Computed values

1. chalcopyrite ZnSiP2 [I-42d], -0.8% uniaxial strain along [100]: PBEsol energy relative to the unstrained structure 0.400 meV per atom, applied uniaxial stress (σ > 0 for tension) -0.809 GPa
2. Bi2S3 [R-3c], +0.8% uniaxial strain along [0001]: PBEsol energy relative to the unstrained structure 0.143 meV per atom, applied uniaxial stress (σ > 0 for tension) 0.214 GPa
3. Pb5SeTe4 [C2/m], +3% biaxial strain in the (010) plane: PET-OMat-S (machine-learned potential) energy relative to the unstrained structure 12.20 meV per atom, average in-plane stress (tensile positive) 1.834 GPa
4. Mg4S3Se2Zn [R3m, #160], -0.5% equibiaxial strain in (0001): vdW-DF-cx energy relative to the unstrained structure 0.303 meV per atom, average in-plane stress (tensile positive) -0.460 GPa
5. As3Nb3PSb2Ta3 [C2, #5], (001) biaxial strain, ε_∥ = -2.25%, ε_⊥ = 0: r²SCAN+SOC energy relative to the unstrained structure 25.42 meV per atom, average in-plane stress (tensile positive) -10.40 GPa
6. IrN2 [P21/c], +0.75% uniaxial strain along [100]: GAM energy relative to the unstrained structure 0.834 meV per atom, applied uniaxial stress (σ > 0 for tension) 4.173 GPa
7. Cd4SSe3 [Pm], -0.8% biaxial strain in the (001) plane: LDA energy relative to the unstrained structure 0.952 meV per atom, average in-plane stress (tensile positive) -0.614 GPa
8. thortveitite-type In2O7Si2, under uniaxial strain of -2.4% in the [010] direction, other dimensions fixed: optB86b-vdW energy relative to the unstrained structure 5.116 meV per atom, applied uniaxial stress (σ > 0 for tension) -5.250 GPa